DFT results

Task: estimate the LAK on r2SCAN geometries result for an O atom (bonded to 2 In and 2 Zn; 3.52 Å from the defect) at an O vacancy holding one H (charge -1; as H on metal; the missing O was bonded to 2 In and 1 Zn; nearest metals In at 1.4 Å, In at 2.0 Å, Zn at 3.1 Å, Zn at 3.2 Å and In at 3.7 Å) in amorphous indium zinc oxide with an atomic In:Zn ratio of 2:1 (remark: such values missed their lab check; a learned potential made the glass; metals trap two of the electrons, and in HSE06 such forms are almost never as stable as charge +1; includes a lasting rearrangement of the glass; the sign means little, as η is near 1).
Answer: ¹⁷O quadrupolar coupling constant C_Q 1.79 MHz

Task: estimate the LAK on r2SCAN geometries result for an O atom (bonded to 2 In and 2 Zn; 3.44 Å from the defect) at interstitial H (charge -1; as a hydroxyl; nearest metals In at 2.5 Å, In at 2.6 Å, In at 2.8 Å, In at 2.9 Å and In at 3.3 Å) in amorphous indium zinc oxide with an atomic In:Zn ratio of 1:2 (remark: such values missed their lab check; a learned potential made the glass; metals trap two of the electrons, and in HSE06 such forms are almost never as stable as charge +1; includes a lasting rearrangement of the glass).
Answer: ¹⁷O quadrupolar coupling constant C_Q 2.56 MHz

Task: estimate the r²SCAN result for an O atom (bonded to 3 Ga; 3.11 Å from the defect) at an O vacancy (charge 0; the missing O was bonded to 3 Ga; nearest metals Ga at 1.4 Å, Ga at 1.7 Å, Ga at 2.8 Å, Ga at 3.1 Å and Ga at 3.3 Å) in amorphous indium gallium oxide with an atomic In:Ga ratio of 1:5 (remark: such values missed their lab check; a learned potential made the glass; includes a lasting rearrangement of the glass).
Answer: ¹⁷O quadrupolar coupling constant C_Q 5.63 MHz and EFG asymmetry parameter η 0.41

Task: estimate the r²SCAN result for an O atom (bonded to 3 In and 1 Ga; 3.71 Å from the defect) at interstitial H (charge -1; as a hydroxyl; nearest metals In at 2.8 Å, In at 2.8 Å, In at 3.0 Å, In at 3.0 Å and In at 3.2 Å) in amorphous indium gallium oxide with an atomic In:Ga ratio of 2:1 (remark: such values missed their lab check; a learned potential made the glass; metals trap two of the electrons, and in HSE06 such forms are almost never as stable as charge +1; includes a lasting rearrangement of the glass).
Answer: ¹⁷O quadrupolar coupling constant C_Q 1.35 MHz and EFG asymmetry parameter η 0.64

Q: What does LAK on r2SCAN geometries give for an O atom (bonded to 1 Ga and 3 Zn; 3.33 Å from the defect) at an O vacancy with one H 2.5 Å away (charge -1; as H on metal; the missing O was bonded to 2 Ga and 1 Zn; the metals nearest to the vacant site are Ga at 1.4 Å, Zn at 1.6 Å, Ga at 2.9 Å, Ga at 3.4 Å and Zn at 3.4 Å) in amorphous oxide with a metal composition of In:Ga:Zn = 2:3:1 (remark: such values missed their lab check; a learned potential made the glass; metals trap two of the electrons, and in HSE06 such forms are almost never as stable as charge +1)?
A: The ¹⁷O quadrupolar coupling constant C_Q is 2.06 MHz.

Task: estimate the LAK on r2SCAN geometries result for an O atom (bonded to 1 Ga and 3 Zn; 3.43 Å from the defect) at interstitial H (charge +1; as a hydroxyl; nearest metals Zn at 2.3 Å, Zn at 2.5 Å, Ga at 2.6 Å, Zn at 2.8 Å and Zn at 2.9 Å) in amorphous Ga-Zn oxide (Ga:Zn = 1:2) (remark: such values missed their lab check; a learned potential made the glass).
Answer: ¹⁷O quadrupolar coupling constant C_Q -3.85 MHz

Task: estimate the r²SCAN result for an O atom (bonded to 1 In and 2 Ga; 3.03 Å from the defect) at an O vacancy holding one H (charge -1; as H on metal; the missing O was bonded to 2 In, 1 Ga and 1 Zn; nearest metals Zn at 1.8 Å, Ga at 2.0 Å, In at 2.2 Å, In at 2.6 Å and In at 3.3 Å) in amorphous In-Ga-Zn oxide (In:Ga:Zn = 3:2:1) (remark: such values missed their lab check; a learned potential made the glass; it may ionize in a larger cell; metals trap two of the electrons, and in HSE06 such forms are almost never as stable as charge +1; includes a lasting rearrangement of the glass).
Answer: ¹⁷O quadrupolar coupling constant C_Q 5.59 MHz and EFG asymmetry parameter η 0.53

Task: estimate the LAK on r2SCAN geometries result for an O atom (bonded to 2 Ga; 3.88 Å from the defect) at interstitial H (charge +1; as a hydroxyl; nearest metals Ga at 2.4 Å, Ga at 2.5 Å, Zn at 2.8 Å, Zn at 2.8 Å and Ga at 3.0 Å) in amorphous Ga-Zn oxide (Ga:Zn = 1:1) (remark: such values missed their lab check; a learned potential made the glass).
Answer: ¹⁷O quadrupolar coupling constant C_Q -5.21 MHz

Task: estimate the LAK on r2SCAN geometries result for an O atom (bonded to 1 In, 1 Ga and 2 Zn; 3.86 Å from the defect) at interstitial H (charge +1; as a hydroxyl; nearest metals Ga at 2.5 Å, Ga at 2.5 Å, Zn at 2.9 Å, In at 3.0 Å and In at 4.0 Å) in amorphous oxide with a metal composition of In:Ga:Zn = 1:2:1 (remark: such values missed their lab check; a learned potential made the glass; includes a lasting rearrangement of the glass; the sign means little, as η is near 1).
Answer: ¹⁷O quadrupolar coupling constant C_Q -3.35 MHz

Task: estimate the LAK on r2SCAN geometries result for an O atom (bonded to 3 In and 1 Ga; 2.66 Å from the defect) at an O vacancy with one H 2.9 Å away (charge -1; as H on metal; the missing O was bonded to 3 In and 1 Zn; the metals nearest to the vacant site are In at 1.9 Å, In at 2.1 Å, Zn at 2.2 Å, In at 2.2 Å and In at 3.6 Å) in amorphous In-Ga-Zn oxide (In:Ga:Zn = 4:1:1) (remark: such values missed their lab check; a learned potential made the glass; it may ionize in a larger cell; metals trap two of the electrons, and in HSE06 such forms are almost never as stable as charge +1).
Answer: ¹⁷O quadrupolar coupling constant C_Q 3.11 MHz

Q: What does r²SCAN give for an O atom (bonded to 1 In and 2 Ga at 1.85 to 2.13 Å) (the 2nd highest in coupling of 3 such) in amorphous In-Ga oxide (In:Ga = 1:2) (defect-free, quenched sample 8) (remark: such values missed their lab check; a learned potential made the glass)?
A: The ¹⁷O quadrupolar coupling constant C_Q is 5.95 MHz and the EFG asymmetry parameter η is 0.38.

Q: What does LAK on r2SCAN geometries give for an O atom (bonded to 3 In and 1 Zn; 3.41 Å from the defect) at interstitial H (charge -1; as a hydroxyl; nearest metals Zn at 2.5 Å, Zn at 2.6 Å, In at 2.7 Å, In at 2.7 Å and In at 2.8 Å) in amorphous indium zinc oxide with an atomic In:Zn ratio of 5:1 (remark: such values missed their lab check; a learned potential made the glass; it may ionize in a larger cell; metals trap two of the electrons, and in HSE06 such forms are almost never as stable as charge +1)?
A: The ¹⁷O quadrupolar coupling constant C_Q is -0.96 MHz.

Q: What does LAK on r2SCAN geometries give for an O atom (bonded to 1 In, 1 Ga and 2 Zn; 3.41 Å from the defect) at an O vacancy with one H 2.2 Å away (charge -1; as H on metal; the missing O was bonded to 1 In, 1 Ga and 2 Zn; the metals nearest to the vacant site are Ga at 1.7 Å, Zn at 1.8 Å, Zn at 2.3 Å, In at 2.4 Å and Zn at 2.9 Å) in a-InGaZnO4 cooled at a rate of 3 × 10¹² K/s (remark: such values missed their lab check; a learned potential made the glass; metals trap two of the electrons, and in HSE06 such forms are almost never as stable as charge +1)?
A: The ¹⁷O quadrupolar coupling constant C_Q is 1.79 MHz.

Q: What does r²SCAN give for an O atom (bonded to 2 Ga and 1 Zn; to 3 Ga without the defect; 2.69 Å from the defect) at interstitial H (charge -1; as H on metal; nearest metals Ga at 1.6 Å, Ga at 2.7 Å, Ga at 3.2 Å, Ga at 3.2 Å and Zn at 3.4 Å) in amorphous gallium zinc oxide with an atomic Ga:Zn ratio of 5:1 (remark: such values missed their lab check; a learned potential made the glass; usually not the lowest form at this charge; includes a lasting rearrangement of the glass)?
A: The ¹⁷O quadrupolar coupling constant C_Q is 4.37 MHz and the EFG asymmetry parameter η is 0.13.

Q: What does LAK on r2SCAN geometries give for an O atom (bonded to 3 In and 1 Ga; 2.89 Å from the defect) at interstitial H (charge -1; as a hydroxyl; nearest metals Ga at 2.6 Å, In at 2.7 Å, In at 2.9 Å, In at 2.9 Å and Ga at 2.9 Å) in amorphous indium gallium oxide with an atomic In:Ga ratio of 1:1 (remark: such values missed their lab check; a learned potential made the glass; metals trap two of the electrons, and in HSE06 such forms are almost never as stable as charge +1)?
A: The ¹⁷O quadrupolar coupling constant C_Q is 3.03 MHz.

Q: What does r²SCAN give for an O atom (bonded to 1 In, 1 Ga and 1 Zn; 3.87 Å from the defect) at interstitial H (charge -1; as a hydroxyl; nearest metals Ga at 2.4 Å, Ga at 2.7 Å, In at 2.8 Å, In at 3.0 Å and Ga at 3.1 Å) in amorphous oxide with a metal composition of In:Ga:Zn = 1:4:1 (remark: such values missed their lab check; a learned potential made the glass; metals trap two of the electrons, and in HSE06 such forms are almost never as stable as charge +1)?
A: The ¹⁷O quadrupolar coupling constant C_Q is 5.31 MHz and the EFG asymmetry parameter η is 0.25.